Computed values

- VOF3 (I-4, #82): r2SCAN meta-GGA calculated band gap 3.6 eV
- SnGeS2 (P63mc): r²SCAN+rVV10 energy of formation -0.3 eV/atom
- ZrNa2S3 (P2_1/m, #11): HSE06 hybrid DFT calculated band gap 2.3 eV
- ordered Rb0.5Na0.5ZnP (P-3m1, #164), gap: HSE06, wavelength: 589, thickness: 500: r²SCAN with independent particles and HSE06's gap spread of the onset of absorption between polarisations 0.92 eV, absorption coefficient at 589 nm 3.08 per μm, limiting solar efficiency of a film 500 nm thick 27.3 %, electronic permittivity by independent particles 7.30